DFT results

transition-state theory on ωB97M-V//r²SCAN+rVV10 run on methylated amorphous SiO₂ with 2.8 Si-CH₃/nm² and 1.4 OH/nm² (model of SiOCH), reaction O-H* + SiCl4 → O-SiCl3* + HCl, 1.45 nm² periodic slab, gas held at 10 Pa (remark: not checked against measurements; one patch of a glass that a learned potential made; the slab may have a lower form) finished: Arrhenius activation energy for desorption of the gaseous product at 250 °C = 0.17 eV, lg(k_des/s⁻¹) for gaseous product desorption, T = 250 °C = 12.1
transition-state theory on r²SCAN+rVV10 run on amorphous Si₃N₄ with 4.3×10¹⁴ cm⁻² NH₂ and 4.3×10¹⁴ cm⁻² NH, reaction C2H3O2* + H2O → AcOH + OH* at a full inhibitor layer of acetic acid (bound by AcOH + NH2* → C2H3O2* + NH3; 4.3 per nm²), 1.16 nm² periodic slab, gas held at 10 Pa (remark: this method missed its lab check on layers' densities and losses; its edge-sharing tetrahedra may be unusually reactive; one patch of a glass that a learned potential made; the slab has a lower form) finished: Arrhenius activation energy for desorption of the gaseous product at 250 °C = 0.80 eV, log10 of the pre-exponential factor for product desorption in s⁻¹ at 250 °C = 17.6, lg(k_des/s⁻¹) for gaseous product desorption, T = 250 °C = 9.9
transition-state theory on ωB97M-V//r²SCAN+rVV10 run on amorphous Ta2O5 with 4.7 OH per nm², reaction O-H* + Hf(NEtMe)4 → O-Hf(NEtMe)3* + HNEtMe (Hf(NEtMe)4 = tetrakis(ethylmethylamido)hafnium), 1.27 nm² cell, gas at 10 Pa (remark: not checked against measurements; an upper limit; one patch of a glass that a learned potential made; the slab has a lower form) finished: Arrhenius activation energy for desorption of the gaseous product at 250 °C = 0.99 eV, lg(k_des/s⁻¹) for gaseous product desorption, T = 250 °C = 8.7
transition-state theory on rev-vdW-DF2//r²SCAN+rVV10 run on Cu native-oxide surrogate, Cu₂O(100) with 5.6 bridging OH per square nanometer, reaction O-H* + AlMe3 → O-AlMe2* + CH4 (AlMe3 = trimethylaluminium), 1.43 nm² periodic slab, gas held at 10 Pa (remark: not checked against measurements) finished: Arrhenius activation energy for desorption of the gaseous product at 250 °C = 0.12 eV, lg(k_des/s⁻¹) for gaseous product desorption, T = 250 °C = 11.8
transition-state theory on HSE06-D3(BJ)//r²SCAN+rVV10 run on amorphous HfO₂ surface with an OH density of 6.7 nm⁻², reaction [C6H5S]* + HfCl4 → Cl* + [C6H5S]HfCl3 at a full inhibitor layer of benzenethiol (bound by PhSH + OH* → C6H5S* + H2O; 4.2 per nm²), less one molecule per cell,, 1.19 nm² periodic slab, gas held at 10 Pa (remark: not checked against measurements; in the adsorbed product the ligand only bridges to the surface; one patch of a glass that a learned potential made; with estimated vibrations) finished: Arrhenius activation energy for desorption of the gaseous product at 250 °C = 1.19 eV, lg(k_des/s⁻¹) for gaseous product desorption, T = 250 °C = 8.6
transition-state theory on optB88-vdW//r²SCAN+rVV10 run on amorphous Al₂O₃ surface with an OH density of 7.2 nm⁻², reaction [C2H3O2]* + Mo(cht)(CO)3 → [C2H3O2]Mo(cht)(CO)2* + CO (Mo(cht)(CO)3 = tricarbonyl(cycloheptatriene)molybdenum) at a full inhibitor layer of acetic acid (bound by AcOH + OH* → C2H3O2* + H2O; 5.4 per nm²), 1.11 nm² periodic slab, gas held at 10 Pa (remark: not checked against measurements; one patch of a glass that a learned potential made; the reference layer relaxed to a lower form; the slab has a lower form; with estimated vibrations) finished: Arrhenius activation energy for desorption of the gaseous product at 250 °C = 0.30 eV, lg(k_des/s⁻¹) for gaseous product desorption, T = 250 °C = 11.4
transition-state theory on rev-vdW-DF2//r²SCAN+rVV10 run on bare Cu(111) surface, reaction C11H19O2* + H2O → Hthd + OH* at a full inhibitor layer of 2,2,6,6-tetramethyl-3,5-heptanedione (enol) (bound by Hthd → C11H19O2* + ½ H2; 1.3 per nm²), 1.48 nm² periodic slab, gas held at 10 Pa (remark: r2SCAN+rVV10 missed its lab check on layers' densities and losses) finished: Arrhenius activation energy for desorption of the gaseous product at 250 °C = 0.70 eV, lg(k_des/s⁻¹) for gaseous product desorption, T = 250 °C = 11.3, log10 γ (γ = reaction probability per collision) at 250 °C = -2.6
transition-state theory on optB88-vdW//r²SCAN+rVV10 run on amorphous TiO₂ surface with an OH density of 4.1 nm⁻², reaction O-H* + Ru(EtCp)2 → O-Ru(EtCp)* + EtCpH (Ru(EtCp)2 = bis(ethylcyclopentadienyl)ruthenium) at a full inhibitor layer of ethanol (bound by EtOH + OH* → C2H5O* + H2O; 4.1 per nm²), less one molecule per cell,, 1.46 nm² periodic slab, gas held at 10 Pa (remark: not checked against measurements; one patch of a glass that a learned potential made; the separated products may be too high; with estimated vibrations) finished: Arrhenius activation energy for desorption of the gaseous product at 250 °C = 1.55 eV, lg(k_des/s⁻¹) for gaseous product desorption, T = 250 °C = 3.3
transition-state theory on optB88-vdW//r²SCAN+rVV10 run on bare Mo(110) surface, reaction C6H9* + H2 → hexyne + H* at a full inhibitor layer of 3-hexyne (bound by hexyne → C6H9* + ½ H2; 3.3 per nm²), 1.54 nm² periodic slab, gas held at 10 Pa (remark: r2SCAN+rVV10 missed its lab check on layers' densities and losses; the reference surface relaxed to a lower form) finished: Arrhenius activation energy for desorption of the gaseous product at 250 °C = 2.57 eV, lg(k_des/s⁻¹) for gaseous product desorption, T = 250 °C = -4.3
transition-state theory on optB88-vdW//r²SCAN+rVV10 run on amorphous InGaZnO₄ surface with an OH density of 6.9 nm⁻², reaction O-H* + HfCl4 → O-HfCl3* + HCl, 1.16 nm² periodic slab, gas held at 10 Pa (remark: not checked against measurements; one patch of a glass that a learned potential made; the slab has a lower form) finished: Arrhenius activation energy for desorption of the gaseous product at 250 °C = 0.42 eV, lg(k_des/s⁻¹) for gaseous product desorption, T = 250 °C = 11.1
transition-state theory on r²SCAN+rVV10 run on hydroxylated wurtzite ZnO(0001) (5.6 bridging OH/nm²), reaction OH* + aniline → NHPh* + H2O, 1.08 nm² periodic slab, gas held at 10 Pa (remark: not checked against measurements; the polar slab has an unscreened field) finished: Arrhenius activation energy for desorption of the gaseous product at 250 °C = 0.99 eV, log10 of the pre-exponential factor for product desorption in s⁻¹ at 250 °C = 16.5, lg(k_des/s⁻¹) for gaseous product desorption, T = 250 °C = 6.9
transition-state theory on HSE06-D3(BJ)//r²SCAN+rVV10 run on amorphous WO₃ with 4.1 OH/nm² (model of the native oxide on W), reaction O-H* + SiMe2(NMe2)2 → O-SiMe2(NMe2)* + HNMe2 (with further changes of bonds; SiMe2(NMe2)2 = bis(dimethylamino)dimethylsilane), 1.46 nm² periodic slab, gas held at 10 Pa (remark: not checked against measurements; one patch of a glass that a learned potential made; other bonds change too) finished: Arrhenius activation energy for desorption of the gaseous product at 250 °C = 0.42 eV, lg(k_des/s⁻¹) for gaseous product desorption, T = 250 °C = 12.1
transition-state theory on optB88-vdW//r²SCAN+rVV10 run on AlN(0001) with 0.75 ML NH₂ + 0.25 ML NH₃ on the surface Al atoms, reaction N-H* + MoOF4 → N-MoOF3* + HF, 1.00 nm² periodic slab, gas held at 10 Pa (remark: not checked against measurements; other bonds change too; the polar slab has an unscreened field; with estimated vibrations) finished: Arrhenius activation energy for desorption of the gaseous product at 250 °C = 0.62 eV, lg(k_des/s⁻¹) for gaseous product desorption, T = 250 °C = 9.3
transition-state theory on r²SCAN+rVV10 run on TiN(111) with θ(O) = 1 at the next N sites and θ(H) = 1/3 on top of the O, reaction O-H* + WF6 → O-WF5* + HF, 0.93 nm² periodic slab, gas held at 10 Pa (remark: not checked against measurements) finished: Arrhenius activation energy for desorption of the gaseous product at 250 °C = 0.20 eV, log10 of the pre-exponential factor for product desorption in s⁻¹ at 250 °C = 14.2, lg(k_des/s⁻¹) for gaseous product desorption, T = 250 °C = 12.3